Calculations on In6AlGa3P10 (Pm) with PBE0-1/3 (remark: doubtful: it includes the strain energy of another functional's geometry) yield an energy relative to the composition-weighted average of In3Al2P5 and In3Ga2P5 in their R3m forms of 0.157 meV per atom.